DFT (r2SCAN) predicts that Mg₂SnGeN₄ (Pmn2₁) has an electron DOS mass m_de of 0.20 m_0, an electron effective density of states (Nc) at 300 K of 2.3e+18 cm^-3, an energy separation to the next conduction band of 1.88 eV, a hole mass of 1.8 m_0, a density of states effective mass of holes of 4.1 m_0 and a N_v at 300 K of 2.1e+20 cm^-3.
DFT (r2SCAN) gives Rh₂MnAl (P4/mmm) a (ρλ)_max (worst transport axis) of 14.9 ×10⁻¹⁶ Ω m² and a transport spin polarization P_t of 2 %.